Calculated properties

Crystal; Symmetry; Theory; Shear modulus [GPa]; Young's modulus [GPa]
Co2Ir3Zn3; P-6m2; DFT (r2SCAN); 83; 220
HfAs2O7; P21/c; DFT (r2SCAN); 28; 57
ScTiC; F-43m, #216; DFT (r2SCAN); 64; 160
Hf3Ge4SbTe; Cmcm, #63; DFT (r2SCAN); 66; 163
Lu2YN3; P-3m1, #164; DFT (r2SCAN); 145; 343
LiTi3Cu2; P4/nmm, #129; r²SCAN+rVV10; 37; 93
HgCd2F6; P-6, #174; r²SCAN+rVV10; 35; 96
Pb3MgSe4; R-3m, #166; r²SCAN+rVV10; 29; 75